With r2SCAN+D3(BJ), we obtain for a neutral Ta vacancy (site 1 of 4) in Ta15Ru in Pm-3m (32-atom cell, Ru-rich) (remark: doubtful) a defect formation enthalpy ΔH$_{f}$ of 3.80 eV.
With r2SCAN+SOC, we obtain for a neutral Pd$_\text{Ti}$ center in cubic Ti$_{2}$MoPd in No. 225 (relative to the pure elements, supercell of 32 atoms) a defect formation enthalpy ΔH$_{f}$ of 1.29 eV.
Calculations on a neutral H$_\text{i}$ center in tetragonal BaCuGa$_{3}$ in No. 107 (relative to the pure elements, supercell of 25 atoms) with HSE (remark: doubtful: it includes the strain energy of another functional's geometry) yield a defect formation enthalpy ΔH$_{f}$ of 0.01 eV.
With r²SCAN, we obtain for a neutral Sb-on-Lu antisite defect in cubic Ba₂LuO₆Sb in Fm-3m, No. 225 (supercell size: 40 atoms, reference: pure elements) (remark: doubtful) a defect formation enthalpy ΔH$_{f}$ of 7.62 eV.
With r²SCAN, we obtain for a neutral Ca interstitial in CaH2O2 in P-3m1 (70-atom cell, from the pure elements) a defect formation enthalpy ΔH$_{f}$ of 2.60 eV.
Calculations on a neutral Vac$_\text{Pd}$ center (4-fold site) in tetragonal La$_{2}$Pd$_{3}$AgP$_{4}$ in No. 115 (relative to the pure elements, supercell of 40 atoms) with PET-OMAD-S (machine-learned potential) yield a defect formation enthalpy ΔH$_{f}$ of 1.30 eV.
Calculations on a neutral Vac$_\text{Zn}$ center in orthorhombic Mg$_{4}$LaZn in No. 51 (relative to the pure elements, supercell of 24 atoms) with HSE (remark: doubtful: it includes the strain energy of another functional's geometry) yield a defect formation enthalpy ΔH$_{f}$ of 0.78 eV.
With LDA, we obtain for a neutral Vac$_\text{Au}$ center in hexagonal SrAuBi in No. 186 (relative to the pure elements, supercell of 24 atoms) (remark: doubtful: it includes the strain energy of another functional's geometry) a defect formation enthalpy ΔH$_{f}$ of 0.81 eV.
With GGA-PBEsol, we obtain for a neutral Vac$_\text{Hf}$ center in tetragonal HfAuAg in No. 129 (relative to the pure elements, supercell of 24 atoms) a defect formation enthalpy ΔH$_{f}$ of 3.21 eV.
With r2SCAN+SOC, we obtain for a neutral Mo-on-Se antisite (site 2 of 5) in a sheet of NbMo4SSe9 (30-atom cell, from the pure elements) (remark: doubtful: it includes the strain energy of another functional's geometry) a defect formation enthalpy ΔH$_{f}$ of 3.98 eV.
Calculations on a neutral Vac$_\text{Ru}$ center (next to 6 Al, 6 Ru and 2 Ta) in triclinic TaRu$_{5}$Al$_{4}$ in No. 2 (relative to the pure elements, supercell of 30 atoms) with SevenNet-l3i5 (machine-learned potential) yield a defect formation enthalpy ΔH$_{f}$ of 1.54 eV.
Calculations on a neutral Sc$_\text{Zn}$ center in tetragonal Sc$_{3}$Zn$_{2}$Ga in No. 123 (relative to the pure elements, supercell of 24 atoms) with GGA-PBEsol yield a defect formation enthalpy ΔH$_{f}$ of 1.75 eV.
With r²SCAN, we obtain for a neutral Va$_\text{C}$ center (next to 1 Nb, 3 Ta and 2 V) in tetragonal VTa$_{2}$NbC$_{4}$ in No. 119 (relative to the pure elements, supercell of 32 atoms) a defect formation enthalpy ΔH$_{f}$ of 0.34 eV.
Calculations on a neutral Se$_\text{Ag}$ center (site 3 of 3) in monoclinic Ag$_{5}$SnSe$_{6}$ in No. 12 (relative to the pure elements, supercell of 36 atoms) with HSE (remark: doubtful: it includes the strain energy of another functional's geometry) yield a defect formation enthalpy ΔH$_{f}$ of 0.55 eV.
Calculations on a neutral P$_\text{Ga}$ center (site 3 of 3) in trigonal Ga$_{3}$Al$_{5}$N$_{7}$P in No. 156 (relative to the pure elements, supercell of 48 atoms) with GGA-PBEsol yield a defect formation enthalpy ΔH$_{f}$ of 2.96 eV.
With LAK, we obtain for a neutral Vac$_\text{Sb}$ center (next to 4 In) in monoclinic In$_{5}$GaSb$_{6}$ in No. 3 (relative to the pure elements, supercell of 24 atoms) (remark: doubtful: it includes the strain energy of another functional's geometry) a defect formation enthalpy ΔH$_{f}$ of 2.08 eV.